r²SCAN run on BaCuAg intermetallic (P-6m2), spin-orbit: if heavy finished: phonon-limited resistivity at 300 K along the most conductive direction (r2SCAN, with any spin-orbit correction) = 12.84 micro-ohm cm, resistivity anisotropy ρ_max/ρ_min (r2SCAN, with any spin-orbit correction) = 1.68, phonon-limited resistivity at 77 K from the Ziman formula (r2SCAN, including any spin-orbit correction) = 3.17 micro-ohm cm, phonon-limited TCR at 300 K (r2SCAN, including any SOC correction) = 0.343 % per K, Drude relaxation time at 300 K (r2SCAN, with any spin-orbit correction) = 19.6 fs, unscreened free-carrier plasma energy (r2SCAN meta-GGA, any SOC correction included) = 4.10 eV
r²SCAN run on NbZn₂Al intermetallic (P4/mmm), spin-orbit: if heavy finished: phonon-limited resistivity at 300 K along the most conductive direction (r2SCAN, with any spin-orbit correction) = 7.30 micro-ohm cm, resistivity anisotropy ρ_max/ρ_min (r2SCAN, with any spin-orbit correction) = 1.04, resistivity due to phonon scattering at 77 K, calculated with Ziman's formula = 0.78 micro-ohm cm, phonon-limited TCR at 300 K (r2SCAN, including any SOC correction) = 0.386 % per K, Drude relaxation time at 300 K (r2SCAN, with any spin-orbit correction) = 27.8 fs, unscreened free-carrier plasma energy (r2SCAN meta-GGA, any SOC correction included) = 4.88 eV
r²SCAN run on orthorhombic divanadium carbide, spin-orbit: if heavy finished: phonon-limited resistivity at 300 K along the most conductive direction (r2SCAN, with any spin-orbit correction) = 40.88 micro-ohm cm, resistivity anisotropy ρ_max/ρ_min (r2SCAN, with any spin-orbit correction) = 1.81, phonon-limited resistivity at 77 K from the Ziman formula (r2SCAN, including any spin-orbit correction) = 4.29 micro-ohm cm, phonon-limited temperature coefficient of resistivity α (300 K) = 0.426 % per K, Drude relaxation time at 300 K (r2SCAN, with any spin-orbit correction) = 15.4 fs, unscreened free-carrier plasma energy (r2SCAN meta-GGA, any SOC correction included) = 2.52 eV
r²SCAN run on Cu₃Al intermetallic (P6₃/mmc), spin-orbit: if heavy finished: phonon-limited resistivity at 300 K along the most conductive direction (r2SCAN, with any spin-orbit correction) = 3.32 micro-ohm cm, resistivity anisotropy ρ_max/ρ_min (r2SCAN, with any spin-orbit correction) = 1.48, phonon-limited resistivity at 77 K from the Ziman formula (r2SCAN, including any spin-orbit correction) = 0.59 micro-ohm cm, phonon-limited TCR at 300 K (r2SCAN, including any SOC correction) = 0.372 % per K, Drude relaxation time at 300 K (r2SCAN, with any spin-orbit correction) = 17.0 fs, unscreened free-carrier plasma energy (r2SCAN meta-GGA, any SOC correction included) = 8.23 eV
r²SCAN run on Pd4CdSi3 (Pmn21), spin-orbit: if heavy finished: phonon-limited resistivity at 300 K along the most conductive direction (r2SCAN, with any spin-orbit correction) = 33.41 micro-ohm cm, resistivity anisotropy ρ_max/ρ_min (r2SCAN, with any spin-orbit correction) = 1.31, phonon-limited resistivity at 77 K from the Ziman formula (r2SCAN, including any spin-orbit correction) = 7.61 micro-ohm cm, phonon-limited TCR at 300 K (r2SCAN, including any SOC correction) = 0.350 % per K, Drude relaxation time at 300 K (r2SCAN, with any spin-orbit correction) = 8.0 fs, unscreened free-carrier plasma energy (r2SCAN meta-GGA, any SOC correction included) = 4.07 eV
r²SCAN run on MgBeBN (P63/mmc) finished: phonon-limited resistivity at 300 K along the most conductive direction (r2SCAN, with any spin-orbit correction) = 34.20 micro-ohm cm
r²SCAN run on Al1 Mg1 N6 Sc2 Zr2 (C2/m), spin-orbit: if heavy finished: phonon-limited resistivity at 300 K along the most conductive direction (r2SCAN, with any spin-orbit correction) = 18.00 micro-ohm cm, resistivity anisotropy ρ_max/ρ_min (r2SCAN, with any spin-orbit correction) = 1.27, phonon-limited resistivity at 77 K from the Ziman formula (r2SCAN, including any spin-orbit correction) = 0.96 micro-ohm cm, phonon-limited temperature coefficient of resistivity α (300 K) = 0.494 % per K, Drude relaxation time at 300 K (r2SCAN, with any spin-orbit correction) = 15.2 fs, unscreened free-carrier plasma energy (r2SCAN meta-GGA, any SOC correction included) = 3.95 eV
r²SCAN run on Zr₅Ge₃ (zirconium germanide) (P6₃/mcm), spin-orbit: if heavy finished: phonon-limited resistivity at 300 K along the most conductive direction (r2SCAN, with any spin-orbit correction) = 26.53 micro-ohm cm, resistivity anisotropy ρ_max/ρ_min (r2SCAN, with any spin-orbit correction) = 2.28, phonon-limited resistivity at 77 K from the Ziman formula (r2SCAN, including any spin-orbit correction) = 6.23 micro-ohm cm, phonon-limited TCR at 300 K (r2SCAN, including any SOC correction) = 0.365 % per K, Drude relaxation time at 300 K (r2SCAN, with any spin-orbit correction) = 14.9 fs, unscreened free-carrier plasma energy (r2SCAN meta-GGA, any SOC correction included) = 2.79 eV